Simulation summary

## SrMgNiH4 (P213)
r²SCAN results
static dielectric constant: 17